Computed values

Sr₂OsO₆ (P3̄), neutral oxygen interstitial, 27-atom cell, from the pure elements / DFT (r2SCAN) / ΔEf: 1.38 eV
Sn₃Se₄ (R3̄m), neutral vacant tin site (site 1 of 2), 28-atom cell, Se-rich / SevenNet-0 (machine-learned potential) (remark: doubtful: it includes the strain energy of another functional's geometry) / ΔEf: -0.09 eV
Pd₃Ag₅ (Cmmm), neutral antisite palladium on the silver sublattice (site 3 of 3), 32-atom cell, Ag-rich / PET-MAD-S 1.6 (machine-learned potential) / ΔEf: 0.23 eV
Ba₂Ru₃O₁₀ (P1̄), neutral vacant oxygen site (site 2 of 4), 30-atom cell, from the pure elements / DFT (PBEsol) / ΔEf: 1.13 eV